Simulation summary

r2SCAN run on Y at the Σ13 (320)[001] STGB in fcc Cu, solute on the Cu site 1.7 Å away from the interface plane, boundary area of 0.69 nm² per solute atom (remark: this method missed its lab check) finished: segregation energy from a substitutional site in bulk Cu (negative if bound) = -1.37 eV